DFT (r2SCAN) predicts that a Ga atom (bonded to 4 O at 1.78 to 1.88 Å) in low-density amorphous InGaZnO<sub>4</sub> (5.53 g/cm³) (sample 3, generated by quenching, no defect introduced) (remark: such values missed their lab check; a learned potential made the glass; the sign means little, as η is near 1) has a ⁷¹Ga NMR quadrupolar coupling parameter C_Q of 23.3 MHz and an asymmetry η<sub>Q</sub> of the quadrupole coupling tensor of 0.90.